First-principles data

| Compound | Space group | Case | Method | Remark | Calculated Eg [eV] | measured |
|---|---|---|---|---|---|---|
| orthorhombic Ta3Rh5 | Amm2 | constrained to the Mo3Rh5 lattice | r2SCAN | - | 0.0 | - |
| MgO | P42/mnm | - | r2SCAN | - | 4.2 | MgO (phase not stated): band gap = 7.8 eV (bulk value, approximate) |
| trigonal LaYO3 | P3m1 | (3,3) superlattice | HSE06 | - | 5.4 | - |
| Ca2ScNbO6 | Fm-3m | - | PBEsol | - | 2.8 | - |
| trigonal Cd2Zn4S3Se3 | P3m1 | - | HSE06 | - | 1.7 | - |
| monoclinic NaGaSe2O8 | C2/m | constrained to the AgGaSe2O8 lattice | HSE06 | - | 4.9 | - |
| monoclinic Ba4P2ClBr | P2/m | - | r²SCAN+D3(BJ)-ATM | - | 1.4 | - |
| Au2Cu2SnSb | I4mm | - | HSE06 | - | 0.0 | - |
| Ti2Fe | Cmcm | - | HSE12s | - | 0.0 | - |
| tetragonal Ti3Mn2Pd | P4/mmm | constrained to the Hf3Mn2Pd lattice | HSE06 | - | 0.0 | - |
| rhombohedral TiCl2 | R3m | - | PBEsol | - | 0.8 | - |
| orthorhombic WAlO4 | Cmmm | - | HSE06 | doubtful | 0.8 | - |